Formula	System	Method	Vertical position of Ta above the clean surface's outermost atoms [Å]	off-site relaxation distance of tantalum [Å]	d<sub>min</sub>(Ta–Ti) [Å]	d<sub>min</sub>(Ta–Al) [Å]	AIM atomic charge q_Ta [e]	Maximum host-atom displacement [Å]
γ-TiAl(110) slab with one Ta-for-Al substitution 2.7 Å from its Al-terminated surface	Miller indices refer to the four-atom cell	rev-vdW-DF2	-2.73	0.01	2.79	2.83	-1.09	0.10